With DFT-r2SCAN, we obtain for amorphous In-Zn-O (In:Zn = 1:5) (remark: a learned potential made the glass) a mean Bader charge of In of 1.91 e, a mean Bader charge of Zn of 1.28 e and a mean Bader charge of O of -1.28 e.
With DFT-r2SCAN, we obtain for a random zinc-blende Al0.25In0.75As alloy a mean Bader charge of In of 0.85 e, a mean Bader charge of Al of 2.08 e and a mean Bader charge of As of -1.16 e.